DFT results

| Crystal | Case | Method | Remark | Result |
|---|---|---|---|---|
| methyl-terminated amorphous SiO$_2$ with residual OH (2.8 Si-CH$_3$ and 1.4 OH per nm²), a model of SiOCH | reaction Ru(chd)(CO)3 → Ru(chd)(CO)2* + CO (Ru(chd)(CO)3 = tricarbonyl(1,3-cyclohexadiene)ruthenium) at a full inhibitor layer of (dimethylamino)trimethylsilane (bound by SiMe3(NMe2) + H* → SiC3H9* + C2H7N; 0.7 per nm²), 1.45 nm² supercell, gas pressure 10 Pa | transition-state theory on HSE06-D3(BJ)//r2SCAN+rVV10 | not checked against measurements; one patch of a glass that a learned potential made; the slab may have a lower form; with estimated vibrations | Arrhenius activation energy of the reaction from the adsorbed state (250 °C) 1.70 eV; log10 of the rate constant of the reaction from the adsorbed state in s⁻¹ (250 °C) -3.7; log10 of the reaction probability per collision (250 °C) -16.3 |
| clean W(110) surface | reaction Hf(NEtMe)4 → C12H31HfN4* + H* (by C-H scission; Hf(NEtMe)4 = tetrakis(ethylmethylamido)hafnium), 1.13 nm² supercell, gas pressure 10 Pa | transition-state theory on r2SCAN+rVV10 | this method missed its lab check on sticking probabilities; crowded by its periodic images | Arrhenius activation energy of the reaction from the adsorbed state (250 °C) 0.31 eV; log10 of the prefactor of the reaction from the adsorbed state in s⁻¹ (250 °C) 12.9; log10 of the rate constant of the reaction from the adsorbed state in s⁻¹ (250 °C) 9.9; log10 of the reverse rate constant in s⁻¹ (250 °C) -0.2; log10 of the reaction probability per collision (250 °C) 0.0 |
| ruthenium (0001) surface with an ordered (2×2) oxygen adlayer in hcp hollows at 1/4 monolayer coverage | reaction Ru(dmbd)(CO)3 → Ru(dmbd)(CO)2* + CO* (Ru(dmbd)(CO)3 = tricarbonyl(2,3-dimethylbutadiene)ruthenium), 1.01 nm² supercell, gas pressure 10 Pa | transition-state theory on optB88-vdW//r2SCAN+rVV10 | r2SCAN+rVV10 missed its lab check on sticking probabilities | Arrhenius activation energy of the reaction from the adsorbed state (250 °C) 0.28 eV; log10 of the rate constant of the reaction from the adsorbed state in s⁻¹ (250 °C) 10.4; log10 of the reverse rate constant in s⁻¹ (250 °C) 7.4; log10 of the forward rate per site in s⁻¹, ignoring the reverse reaction (250 °C) 4.1 |
| amorphous Al2O3 with 7.2 OH per nm² | reaction O-H* + MoOF4 → O-MoOF3* + HF at a full inhibitor layer of (dimethylamino)trimethylsilane (bound by SiMe3(NMe2) + H* → SiC3H9* + C2H7N; 2.7 per nm²), 1.11 nm² cell, gas at 10 Pa | transition-state theory on HSE06-D3(BJ)//r2SCAN+rVV10 | not checked against measurements; one patch of a glass that a learned potential made; the slab has a lower form; with estimated vibrations | Arrhenius activation energy of the reaction from the adsorbed state (400 °C) 1.10 eV; log10 of the rate constant of the reaction from the adsorbed state in s⁻¹ (400 °C) 5.0; log10 of the reverse rate constant in s⁻¹ (400 °C) 8.2; log10 of the reaction probability per collision (400 °C) -7.1 |
| amorphous HfO2 with 6.7 OH per nm² | reaction C6H5S* + H2O → PhSH + OH* at a full inhibitor layer of benzenethiol (bound by PhSH + OH* → C6H5S* + H2O; 4.2 per nm²), 1.19 nm² cell, gas at 10 Pa | transition-state theory on ωB97M-V//r2SCAN+rVV10 | r2SCAN+rVV10 missed its lab check on layers' densities and losses; a higher saddle may lie on the way; an unconfirmed saddle; one patch of a glass that a learned potential made; the top comes before the co-reactant splits; with estimated vibrations | Arrhenius activation energy of the reaction from the adsorbed state (250 °C) 1.44 eV; log10 of the rate constant of the reaction from the adsorbed state in s⁻¹ (250 °C) 1.4; log10 of the reverse rate constant in s⁻¹ (250 °C) 3.8; log10 of the reaction probability per collision (250 °C) -5.1 |
| amorphous Si3N4 with 4.3 NH2 and 4.3 NH per nm² | reaction NH2* + triazole → C2H2N3* + NH3 (triazole = 1,2,4-triazole), 1.16 nm² cell, gas at 10 Pa | transition-state theory on r2SCAN+rVV10 | this method missed its lab check on sticking probabilities; a lower path may exist; its edge-sharing tetrahedra may be unusually reactive; one patch of a glass that a learned potential made; the slab has a lower form | Arrhenius activation energy of the reaction from the adsorbed state (250 °C) 1.42 eV; log10 of the prefactor of the reaction from the adsorbed state in s⁻¹ (250 °C) 12.4; log10 of the rate constant of the reaction from the adsorbed state in s⁻¹ (250 °C) -1.3; log10 of the reverse rate constant in s⁻¹ (250 °C) 0.4; log10 of the reaction probability per collision (250 °C) -9.0 |
| TiN (100), bare | reaction MoOCl4 → MoOCl3* + Cl* at a full inhibitor layer of aniline (bound by aniline → C6H6N* + ½ H2; 4.5 per nm²), less one molecule per cell,, 1.78 nm² supercell, gas pressure 10 Pa | transition-state theory on rev-vdW-DF2//r2SCAN+rVV10 | not checked against measurements; with estimated vibrations | Arrhenius activation energy of the reaction from the adsorbed state (400 °C) 0.81 eV; log10 of the rate constant of the reaction from the adsorbed state in s⁻¹ (400 °C) 7.2; log10 of the reverse rate constant in s⁻¹ (400 °C) 11.5; log10 of the forward rate per site in s⁻¹, ignoring the reverse reaction (400 °C) 4.1 |